Simulation summary

At the optB88-vdW//rev-vdW-DF2 level, the reaction Mo(N(CH3)2)4(NH2)* + H* → Mo(N(CH3)2)3(NH2)* + HN(CH3)2* on Mo/N-terminated β-Mo2N(001) (remark: the same calculation in rev-vdW-DF2 missed its lab check) shows an E_a relative to separately adsorbed reactants of 1.12 eV. According to optB88-vdW//rev-vdW-DF2, the reaction Ir(EtCp)(chd)* + H* → Ir(chd)* + EtCpH* on Ir(211) precovered with 5.5 H per nm² (1.82 nm² cell, EtCpH: 1-ethylcyclopentadiene, chd: 1,3-cyclohexadiene) (remark: the same calculation in rev-vdW-DF2 missed its lab check on clean surfaces' barriers; an adsorbate's ring lies on the surface, and has nearly left its metal) has an E_a relative to separately adsorbed reactants of 1.54 eV. At the RPBE//rev-vdW-DF2 level, the reaction SiH4* + F* → SiH3* + HF* on Si-terminated tetragonal MoSi2(112) precovered with 9.7 F per nm² (1.24 nm² cell) (remark: the surface itself rearranges; the layer rearranges into a higher form than its reference, and a lower one may exist; may include a further rebuilding of the surface) shows an E_a relative to separately adsorbed reactants of 2.43 eV, a reverse barrier referenced to the products adsorbed separately of 1.74 eV and a ΔE_TS relative to the clean surface (gas-phase reference for both) of 1.48 eV. According to rev-vdW-DF2, the reaction TiCl4* + SiCl3* → TiCl3* + SiCl4* on Si/Ti-terminated C54-TiSi2(131) (axes a < b < c) (remark: this method missed its lab check; further bonds break past the saddle; the top lies below the separated reactants or products) has an E_a relative to separately adsorbed reactants of 1.51 eV.